Computed values

α-cristobalite SiO2(101) with 4.9 single silanols per nm², gain peak (mostly the umbrella of CH3 bonded to Si) in the infrared difference spectrum (after less before, reacting groups only, field normal to the surface, 20 cm-1 line width) of the step Hf-O-H* + SiMe3(NMe2) → Hf-O-SiMe3* + HNMe2 (earlier: HfCl4 binds at O-H and loses Cl as HCl, then H2O replaces the grafted group's Cl with OH, releasing HCl (three times)), 1.6 nm² cell
functional: r2SCAN+rVV10
remark: such values missed their lab check in r2SCAN+rVV10; the product may have lower forms
harmonic frequency: 1264 cm-1